rhombohedral nickel carbide / OFR2 / mean density of states in a window of roughly ±0.4 eV centred on E$_{F}$ 0.620 states/eV per atom
Ca2AuGa in P4/mmm, neutral Ga vacancy, 32-atom cell / SCAN+rVV10 / mean density of states in a window of roughly ±0.4 eV centred on E$_{F}$ 0.561 states/eV per atom